LaNi (space group P63/mmc)
functional: r²SCAN
density: 7.126 g/cm³
mean distance to the nearest neighbour: 2.716 Å
lattice constant a: 4.623 Å
lattice constant c: 4.976 Å
mean distance from the Ni site to its 8 nearest neighbours: 2.830 Å